[r2SCAN+D3(BJ)+SOC] CaIrPtSi2 in P4/nmm, No. 129, neutral antisite Pt on the Ir sublattice, 30-atom simulation cell: electronic DOS in a window of about ±0.4 eV centered on the Fermi energy = 0.336 states/eV per atom
[DFT (PBEsol)] La2Ru2Al in C2/c: B0 = 93 GPa
[HISS] (101)-oriented Nb2MoGa2 surface in P4/mbm, No. 127, slab thickness = 7.8 Å: electron work function = 4.02 eV
[DFT (r2SCAN)] Mg2Cd2S3Se in R3m, No. 160, neutral Se vacancy defect, 32-atom supercell, referenced to the pure elements: formation energy E_f = 2.92 eV